Computed values

compound & space group & system & functional & remark & ⁶⁹Ga nuclear quadrupole coupling eQV_zz/h [MHz] & net spin within the atom's Voronoi cell [electrons] \\
\hline
β-Ga$_2$O$_3$ & C2/m & Li$_{Ga}$–Li$_{i}$, charge 0, spin 1/2, on the Ga site with 4 O at a mean 1.84 Å, about C1 symmetry, nucleus: Ga with 4 O at 1.82 to 1.86 Å, 3.31 Å from the atom with the most spin & DD-PBE0 on HSE06 geometries & a lower, rearranged state exists & 16.2 & -0.002 \\
wurtzite GaN & - & Ca$_{Ga}$–Cd$_{Ga}$, charge -1, spin 1/2, about Cs symmetry, nucleus: Ga with 4 N at 1.90 to 1.96 Å, 3.55 Å from the atom with the most spin, mean of 2 alike & DD-PBE0 on HSE06 geometries & - & -12.0 & -0.002 \\